{"compound": "Pb2Si4C3Ge3", "space_group": "P3m1", "method": "GGA-PBE", "remark": "doubtful: it includes the strain energy of another functional's geometry", "formation energy [eV atom⁻¹]": 0.6}
{"compound": "zirconia (ZrO2)", "space_group": "P4_2/nmc", "observed": "ZrO2 (α, monoclinic, P21/c): formation enthalpy = -263.04 kcal/mol (single crystal, 298.15 K)", "method": "DFT-LDA", "formation energy [eV atom⁻¹]": -3.9}
{"compound": "NaYSeTe", "space_group": "R3m", "method": "WC", "remark": "doubtful: it includes the strain energy of another functional's geometry", "formation energy [eV atom⁻¹]": -1.5}
{"compound": "rocksalt chromium nitride", "observed": "formation enthalpy = -29.8 kcal/mol (298 K)", "method": "SevenNet-l3i5 (machine-learned potential)", "remark": "not the ground state", "formation energy [eV atom⁻¹]": -0.4}
{"compound": "Mn3BN3", "space_group": "P4/mmm", "method": "r2SCAN meta-GGA", "remark": "doubtful: it includes the strain energy of another functional's geometry", "formation energy [eV atom⁻¹]": -0.3}
{"compound": "Pb2SeTe", "space_group": "R-3m", "method": "PET-OMat-S (machine-learned potential)", "formation energy [eV atom⁻¹]": -0.5}
{"compound": "Pb3ZrTi2O9", "space_group": "Cmm2", "method": "GGA-PBE", "formation energy [eV atom⁻¹]": -2.4}
{"compound": "Lu2ScAlO6", "space_group": "R-3", "system": "R-3 order with 64% unlike pairs", "method": "GGA-PBE", "remark": "doubtful: it includes the strain energy of another functional's geometry", "formation energy [eV atom⁻¹]": -3.3}
{"compound": "WTeO6", "space_group": "R-3", "method": "r2SCAN meta-GGA", "remark": "doubtful: it includes the strain energy of another functional's geometry", "formation energy [eV atom⁻¹]": -1.6}
{"compound": "Li2AgAl", "space_group": "F-43m", "method": "rev-vdW-DF2", "formation energy [eV atom⁻¹]": -0.2}
{"compound": "YIn2GaAs4", "space_group": "Pmm2", "method": "r2SCAN meta-GGA", "remark": "doubtful: it includes the strain energy of another functional's geometry", "formation energy [eV atom⁻¹]": -0.4}
{"compound": "zirconium disilicide (ZrSi2)", "space_group": "Cmcm", "observed": "formation enthalpy = -159.5 kJ/mol (orthorhombic)", "method": "r2SCAN+SOC", "remark": "doubtful: it includes the strain energy of another functional's geometry", "formation energy [eV atom⁻¹]": -0.7}
{"compound": "Sb2GaAlN4", "space_group": "P3m1", "method": "GGA-PBE", "remark": "doubtful: it includes the strain energy of another functional's geometry", "formation energy [eV atom⁻¹]": 0.1}
{"compound": "PZT 50/50 (Pb2ZrTiO6)", "space_group": "Pmm2", "method": "r2SCAN meta-GGA", "remark": "doubtful: it includes the strain energy of another functional's geometry", "formation energy [eV atom⁻¹]": -2.7}
{"compound": "Fe3Ir4Ni2Si3", "space_group": "P-3m1", "method": "GGA-PBE", "formation energy [eV atom⁻¹]": -0.3}
{"compound": "ordered SnS1.25Se0.75", "space_group": "Cm", "method": "GGA-PBEsol", "formation energy [eV atom⁻¹]": -0.4}
{"compound": "cubic perovskite lead titanate", "observed": "PbTiO3 (P4mm): formation enthalpy = -1195 kJ/mol (298 K)", "method": "GGA-PBEsol", "remark": "doubtful: it includes the strain energy of another functional's geometry", "formation energy [eV atom⁻¹]": -2.3}
{"compound": "HgVAl4Se8", "space_group": "F-43m", "method": "GGA-PBE", "formation energy [eV atom⁻¹]": -0.7}
{"compound": "TaWS4", "space_group": "P2/m", "method": "PET-OMat-S (machine-learned potential)", "remark": "doubtful: it includes the strain energy of another functional's geometry", "formation energy [eV atom⁻¹]": -0.8}
{"compound": "BeZn2O3", "space_group": "Imm2", "method": "GGA-PBE", "formation energy [eV atom⁻¹]": -1.8}
{"compound": "GaInPSb", "space_group": "Pmm2", "method": "MACE-MPA-0 (machine-learned potential)", "formation energy [eV atom⁻¹]": -0.2}
{"compound": "GaS", "space_group": "F-43m", "observed": "GaS (P63/mmc): formation enthalpy = -196 kJ/mol, or -1.02 eV/atom", "method": "DFT-LDA", "formation energy [eV atom⁻¹]": -0.3}
{"compound": "SiGe", "space_group": "P-3m1", "method": "GGA-PBEsol", "formation energy [eV atom⁻¹]": 0.0}
{"compound": "MoVS2Se2", "space_group": "P3m1", "method": "DFT-LDA", "remark": "doubtful: it includes the strain energy of another functional's geometry", "formation energy [eV atom⁻¹]": -0.9}
{"compound": "ordered Sc0.5In0.5N", "space_group": "Pna2_1", "method": "rev-vdW-DF2", "remark": "doubtful: it includes the strain energy of another functional's geometry", "formation energy [eV atom⁻¹]": -0.9}
{"compound": "Pb2RuSnO6", "space_group": "I4/m", "method": "PW91", "remark": "doubtful: it includes the strain energy of another functional's geometry", "formation energy [eV atom⁻¹]": -1.1}
{"compound": "TiTaNb2", "space_group": "Pmmm", "method": "LAK", "remark": "doubtful: it includes the strain energy of another functional's geometry", "formation energy [eV atom⁻¹]": 0.1}
{"compound": "HfWO4", "space_group": "P2_1", "method": "r2SCAN meta-GGA", "formation energy [eV atom⁻¹]": -2.8}
{"compound": "Na4CTe6O", "space_group": "P-62m", "method": "PBE+D3", "formation energy [eV atom⁻¹]": -0.2}
{"compound": "SnSSe", "space_group": "P3m1", "system": "P3m1 order with 20% unlike pairs", "method": "DFT-LDA", "remark": "doubtful: it includes the strain energy of another functional's geometry", "formation energy [eV atom⁻¹]": -0.4}
{"compound": "Sn2TaSe3Te3", "space_group": "P3m1", "method": "r2SCAN+rVV10", "remark": "doubtful: it includes the strain energy of another functional's geometry", "formation energy [eV atom⁻¹]": -0.3}
{"compound": "ordered In0.75Ga0.25Se", "space_group": "I-42m", "method": "PET-MAD-S 1.6 (machine-learned potential)", "formation energy [eV atom⁻¹]": -0.6}